crystal, space group, theory, magnetization M [μ_B/atom]
Mg-Zr compound MgZr5, R3m, r²SCAN, 0.00
Au-In-Sn compound Au4In3Sn2, P63/mmc, r²SCAN, 0.00